DFT results

AgCdSb [F-43m] by PBE => lattice parameter a 6.688 Å, volumetric mass density 7.595 g/cc, nearest-neighbor distance averaged over all atoms 2.896 Å, avg. distance from Ag to its 8 NNs 2.896 Å